With ωB97M-V/C-PCM//B3LYP-D4, we obtain for the reaction of H3PO4 with Si(OSiH3)2(OH)–OSiH3 (model compound for SiO2) that cleaves the Si–O linkage in aqueous solution (1 M etchant, 3 more waters treated explicitly, associative channel) (remark: this method missed its lab check) a free energy of the pre-reaction complex with respect to the isolated reactants at 25 °C of 25.7 kJ mol⁻¹, a ΔG of the adduct intermediate with respect to the separate reactants at 25 °C of 73.9 kJ mol⁻¹, a ΔG of TS2 vs. separated reactants (Si–O cleavage, 25 °C) of 75.4 kJ mol⁻¹ and a ΔG of the product complex vs. separated reactants (25 °C) of 33.4 kJ mol⁻¹.
With ωB97M-V/C-PCM//B3LYP-D4, we obtain for the aqueous cleavage of the Si-O bond of Si(CH3)3-OSiH3 (a cluster model of a low-k organosilicate) by NH2OH (by its O) (3 further explicit waters, etchant at 1 mol/L, associative path) (remark: this method missed its lab check) a free energy of the pre-reaction complex with respect to the isolated reactants at 25 °C of 38.6 kJ mol⁻¹, a ΔG_TS1 relative to the sum of the isolated reactants (Si–O bond making, T = 25 °C) of 111.3 kJ mol⁻¹, a ΔG of the adduct intermediate with respect to the separate reactants at 25 °C of 101.0 kJ mol⁻¹, a ΔG of TS2 vs. separated reactants (Si–O cleavage, 25 °C) of 131.9 kJ mol⁻¹ and a ΔG of the product complex vs. separated reactants (25 °C) of 55.1 kJ mol⁻¹.
With r²SCAN-D4/SMD//B3LYP-D4, we obtain for Si-Si oxidation in Si(SiH3)(OH)2-SiH3 (Si cluster model) by aqueous H2O2 + HF (3 more explicit waters, c(etchant) = 1 mol/L, etchant preassembled, oxidation in multiple steps) (remark: this method missed its lab check) a free energy of the pre-reaction complex with respect to the isolated reactants at 25 °C of 10.0 kJ mol⁻¹, a ΔG_TS1 referenced to the separate reactants (Si–O bond making and H transfer, T = 25 °C) of 60.1 kJ mol⁻¹, a ΔG of the adduct intermediate with respect to the separate reactants at 25 °C of 54.1 kJ mol⁻¹, a ΔG(isolated reactants → TS2) at 25 °C (Si-O formation, Si-Si and O-O cleavage and 2 H transfers in TS2) of 42.3 kJ mol⁻¹ and a ΔG of the product complex vs. separated reactants (25 °C) of -535.3 kJ mol⁻¹.
Calculations on acidic Ga–N hydrolysis (cluster: GaCl2(H2O)-NH2, model for: GaN, etchant: aq. H3O⁺) (3 extra explicit H2O, [etchant] = 1 M, hydrolysis pathway) with r²SCAN-D4/SMD//B3LYP-D4 (remark: this method missed its lab check; includes the metal's uptake of water; the metal may hold too few waters) yield a free energy of the pre-reaction complex with respect to the isolated reactants at 25 °C of 13.0 kJ mol⁻¹, a Gibbs energy of the transition state relative to the separated reactants (Ga-N breaks and H transfer, 25 °C) of 57.3 kJ/mol and a ΔG of the product complex vs. separated reactants (25 °C) of -4.0 kJ mol⁻¹.
Calculations on the wet-chemical oxidation of the silicon–tin bond in SiH2(OH)–SnH3 (SiGeSn cluster model) by aqueous peracetic acid (3 additional explicit water molecules, 1 M etchant, stepwise oxidation) with LC-ωPBE-D3(BJ)/SMD//B3LYP-D4 (remark: this method missed its lab check) yield a free energy of the pre-reaction complex with respect to the isolated reactants at 25 °C of 14.1 kJ mol⁻¹, a Gibbs energy change at 25 °C on going from the separated reactants to transition state 1 (Si-O formation accompanied by 2 H transfers) of 65.8 kJ mol⁻¹, a ΔG of the adduct intermediate with respect to the separate reactants at 25 °C of 63.8 kJ mol⁻¹, a Gibbs energy at 25 °C of the 2nd TS (forming bond Sn–O, breaking bonds Si–Sn and O–O, one hydrogen transfer) minus that of the separated reactants of 77.6 kJ mol⁻¹ and a ΔG of the product complex vs. separated reactants (25 °C) of -446.3 kJ mol⁻¹.
With ωB97M-V/SMD//B3LYP-D4, we obtain for HF-induced splitting of Si(OSiH3)2(OCH3)-OSiH3 (SiO2 model cluster) at its Si–O bond with H3O⁺ as co-reactant under aqueous conditions (microsolvated by 3 additional H2O, c(preassociated etchant) = 1 mol/L, associative path) (remark: this method missed its lab check) a free energy of the pre-reaction complex with respect to the isolated reactants at 25 °C of 22.1 kJ mol⁻¹, a Gibbs energy change at 25 °C on going from the separated reactants to transition state 1 (Si-F formation accompanied by 3 H transfers) of 61.8 kJ mol⁻¹, a G_rel of the 1st intermediate (adduct, T = 25 °C, referenced to separated reactants) of 22.5 kJ mol⁻¹, a ΔG(TS2, 2 H transfers) vs. separated reactants at 25 °C of 47.1 kJ mol⁻¹, a ΔG(IM2) relative to isolated reactants (adduct, T = 25 °C) of 38.6 kJ mol⁻¹ and a G(TS3, Si-O breaking) − ΣG(isolated reactants) at 25 °C of 38.7 kJ mol⁻¹.
With PBE0-D3(BJ)/SMD//B3LYP-D4, we obtain for OH⁻ attack on a Sn(OH)2F-OSn(OH)3 cluster representing SnO2 with Sn–O bond rupture in aqueous medium (3 extra explicit H2O, [etchant] = 1 M, hydrolysis pathway) (remark: this method missed its lab check; includes the metal's uptake of water; the metal may hold too few waters; forms with a further bridge, which can be much lower, were left out) a free energy of the pre-reaction complex with respect to the isolated reactants at 25 °C of -134.5 kJ mol⁻¹, a Gibbs energy of the activated complex for tin–oxygen bond rupture minus that of the isolated reactants at 25 °C of -92.3 kJ mol⁻¹ and a ΔG of the product complex vs. separated reactants (25 °C) of -114.6 kJ mol⁻¹.
With ωB97M-V/SMD//B3LYP-D4, we obtain for the aqueous cleavage of the B-O bond of B(OH)2-OSi(OH)3 (a cluster model of borosilicate glass) by water (3 further explicit waters, in pure water, associative path) (remark: this method missed its lab check) a free energy of the pre-reaction complex with respect to the isolated reactants at 25 °C of 7.8 kJ mol⁻¹, a ΔG_TS1 relative to the sum of the isolated reactants (B–O bond making, T = 25 °C) of 38.0 kJ mol⁻¹, a G_rel of the 1st intermediate (adduct, T = 25 °C, referenced to separated reactants) of 32.1 kJ mol⁻¹, a ΔG‡(TS2, H transfer) measured from the separated reactants at 25 °C of 46.8 kJ mol⁻¹, a ΔG(IM2) relative to isolated reactants (adduct, T = 25 °C) of 45.3 kJ mol⁻¹ and a free energy of the third transition state (B-O bond breaking with hydrogen transfer) with respect to the isolated reactants at 25 °C of 55.4 kJ mol⁻¹.